Computed values

Compound; System; Theory; Remark; Result
free-standing Hf0.5Zr0.5O2 slab (parent phase: polar orthorhombic Pca21, orientation: (111), cation layers: 5); polarization along c, Hf and Zr on alternating planes, (1×2) surface cell of 91 Å² with 1 OH⁻ bound to the positive side and 1 H⁺ to the negative side; one-shot HSE06 on r2SCAN+rVV10 orbitals and geometries; "not checked against measurements; sensitive to the arrangement of H; the k-mesh can miss a band edge"; "Eea relative to the bulk conduction-band edge (positively polarised face) 1.60 eV; electron affinity of the P− face measured from the bulk EC 2.31 eV"
freestanding ZrO2 membrane with (101) faces and 5 cation layers, derived from the tetragonal P42/nmc polymorph; HCl adsorbed on both surfaces at 1 per 45 Å² each, indexed to lattice parameters 3.6, 3.6 and 5.2 Å; r2SCAN+rVV10; "not checked against measurements; sensitive to the arrangement of H; the k-mesh can miss a band edge"; bulk-referenced electron affinity (average of the two surfaces) 3.55 eV
freestanding (110)-oriented film of rocksalt MgO (Fm-3m, 10 cation layers thick); 2×2 supercell, 2 × (NH substituted for O) per 50 Å² cell on each surface; one-shot HSE06 on r2SCAN+rVV10 orbitals and geometries; "not checked against measurements; sensitive to the arrangement of H; the k-mesh can miss a band edge"; "electron affinity χ referenced to the bulk CBM on the side with the higher vacuum level 0.27 eV; electron affinity from the bulk CBM at the surface with the lower vacuum level 0.05 eV"
a free-standing (100) film of 6 cation layers cut from monoclinic (P21/c) HfO2; with 1 HCl taken up on each face per 27 Å² cell; one-shot HSE06 on r2SCAN+rVV10 orbitals and geometries; "not checked against measurements; sensitive to the arrangement of H; the k-mesh can miss a band edge"; bulk-referenced electron affinity (average of the two surfaces) 3.70 eV